Computed values

When an O atom (bonded to 1 In and 2 Ga; 3.57 Å from the defect) at interstitial H (charge -1; as a hydroxyl; nearest metals Zn at 2.4 Å, Ga at 2.5 Å, Ga at 2.5 Å, In at 2.7 Å and Zn at 3.2 Å) in a-InGaZnO4 is calculated with DFT (r2SCAN) (remark: not checked against measurements; a learned potential made the glass; metals trap two of the electrons, and in HSE06 such forms are almost never as stable as charge +1; includes a lasting rearrangement of the glass; without the cell's charged background, about 0.2 eV higher per unit of positive charge; with the core hole its sign may differ), the initial-state O 1s core-level binding energy shift relative to the O average in the defect-free film is -0.05 eV and the initial-state contribution to the O 1s binding energy shift, referenced to the same atom with no defect present is 0.03 eV.
When an O atom (of a hydroxyl; neighbours Ga at 2.06 Å (which has 5 O), In at 2.12 Å (5 O), Zn at 2.21 Å (4 O); H at 0.980 Å; 0.98 Å from the defect) at interstitial H (charge -1; as a hydroxyl; nearest metals In at 2.5 Å, Zn at 2.6 Å, Ga at 2.6 Å, In at 2.6 Å and In at 3.0 Å) in amorphous In-Ga-Zn oxide (In:Ga:Zn = 2:1:1) is calculated with DFT (r2SCAN) (remark: not checked against measurements; a learned potential made the glass; it may ionize in a larger cell; metals trap two of the electrons, and in HSE06 such forms are almost never as stable as charge +1; includes a lasting rearrangement of the glass; without the cell's charged background, about 0.2 eV higher per unit of positive charge; with the core hole its sign may differ), the initial-state O 1s core-level binding energy shift relative to the O average in the defect-free film is 0.69 eV and the initial-state contribution to the O 1s binding energy shift, referenced to the same atom with no defect present is 0.85 eV.
We ran DFT (r2SCAN) on an O atom (bonded to 1 In, 1 Ga and 2 Zn; 3.27 Å from the defect) at an O vacancy holding one H (charge -1; as H on metal; the missing O was bonded to 1 Ga and 2 Zn; nearest metals Zn at 1.6 Å, Zn at 1.7 Å, Zn at 2.1 Å, Zn at 2.2 Å and Zn at 3.3 Å) in amorphous In-Ga-Zn-O (In:Ga:Zn = 1:1:4) (remark: not checked against measurements; a learned potential made the glass; it may ionize in a larger cell; metals trap two of the electrons, and in HSE06 such forms are almost never as stable as charge +1; includes a lasting rearrangement of the glass; without the cell's charged background, about 0.2 eV higher per unit of positive charge; with the core hole its sign may differ) and found that its initial-state O 1s core-level binding energy shift relative to the O average in the defect-free film is 0.40 eV and its initial-state contribution to the O 1s binding energy shift, referenced to the same atom with no defect present is -0.34 eV.